First-principles data

Q: What does r2SCAN+rVV10//rev-vdW-DF2 give for CH adsorbed on Al/Rh-terminated RhAl(110) (supercell area of 1.01 nm²) (remark: not checked against measurements)?
A: The integral formation energy per adsorbate at 1.0 nm⁻², CH₄(g)/H₂(g) references is 1.83 eV, the integral formation energy per adsorbate at 4.0 nm⁻², CH₄(g)/H₂(g) references is 1.89 eV, the integral formation energy per adsorbate at 5.9 nm⁻², CH₄(g)/H₂(g) references is 2.11 eV, the integral formation energy per adsorbate at 7.9 nm⁻², CH₄(g)/H₂(g) references is 2.19 eV and the integral formation energy per adsorbate at 9.9 nm⁻², CH₄(g)/H₂(g) references is 2.25 eV.